MS-B86bl predicts that VRh (space group Pm-3m) (at the lattice parameters of VCo) has a density of states within about 0.2 eV of the Fermi energy of 1.026 states/eV per atom, an average Fermi velocity of 4.252 10⁵ m/s, a spin polarisation of the electronic states near the Fermi level of 54.22 % and a maximum atom-resolved spin moment of 1.280 μ_B. DFT-LDA predicts that Ta4CN3 (space group P2/m) has a density of states within about 0.2 eV of the Fermi energy of 0.301 states/eV per atom. HISS predicts that Ba2MgIn3 (space group Cm) (-0.75% (001) biaxial strain) has a density of states within about 0.2 eV of the Fermi energy of 0.395 states/eV per atom, a total energy per atom referenced to zero strain of 0.885 meV/atom and a ⟨σ∥⟩ (tension positive) of -0.594 GPa. r2SCAN meta-GGA predicts that ScRhAu2 (space group P4/mmm) (+1.5% [110] uniaxial strain) has a density of states within about 0.2 eV of the Fermi energy of 0.139 states/eV per atom, a total energy per atom referenced to zero strain of 0.980 meV/atom and an applied uniaxial stress (σ > 0 for tension) of 1.295 GPa. SCAN gives VZn2Ga (space group P4/mmm) a density of states within about 0.2 eV of the Fermi energy of 0.289 states/eV per atom and an average Fermi velocity of 5.050 10⁵ m/s. r²SCAN-L gives MgHf2C (space group R3m) a density of states within about 0.2 eV of the Fermi energy of 0.628 states/eV per atom and an average Fermi velocity of 3.536 10⁵ m/s. SCAN+rVV10 gives SrAg4Sb2 (space group R-3m) (+2% [11-20] uniaxial strain) a density of states within about 0.2 eV of the Fermi energy of 0.130 states/eV per atom. DFT-LDA predicts that InAl3N3As (space group Pm) has a density of states within about 0.2 eV of the Fermi energy of 0.074 states/eV per atom. DFT (PBEsol) gives TiPH (space group F-43m) a density of states within about 0.2 eV of the Fermi energy of 0.617 states/eV per atom and an average Fermi velocity of 2.591 10⁵ m/s. PBEsol+SOC gives HfPd5 (space group Cmmm) a density of states within about 0.2 eV of the Fermi energy of 0.443 states/eV per atom. PBEsol+SOC gives Cu2CdVS2Se2 (space group Fmm2) a density of states within about 0.2 eV of the Fermi energy of 0.371 states/eV per atom, a maximum atom-resolved spin moment of 1.140 μ_B and a largest single-atom μ_orb (magnitude) of 0.025 μ_B. rMS-RPBEl predicts that VNb2CN2 (space group Amm2) has a density of states within about 0.2 eV of the Fermi energy of 0.502 states/eV per atom. r²SCAN+SOC gives NiCu3Ag2 (space group P-3m1) a density of states within about 0.2 eV of the Fermi energy of 0.451 states/eV per atom. DFT (PBEsol) predicts that A15 W (+2.4% (110) biaxial strain) has a density of states within about 0.2 eV of the Fermi energy of 0.332 states/eV per atom, a total energy per atom referenced to zero strain of 28.80 meV/atom and a ⟨σ∥⟩ (tension positive) of 11.68 GPa. HISS predicts that Sr2AuO4 (space group I4/mmm) (at the lattice parameters of Sr2CuO4) has a density of states within about 0.2 eV of the Fermi energy of 0.057 states/eV per atom. HISS predicts that VCu3 (space group Pm-3m) has a density of states within about 0.2 eV of the Fermi energy of 0.367 states/eV per atom, a spin polarisation of the electronic states near the Fermi level of 3.09 %, a polycrystalline shear modulus in the Voigt-Reuss-Hill approximation of 33.56 GPa, a Hill-averaged Young's modulus of 90.72 GPa, an elastic stiffness constant C11 of 124.3 GPa and an elastic stiffness constant C12 of 90.62 GPa.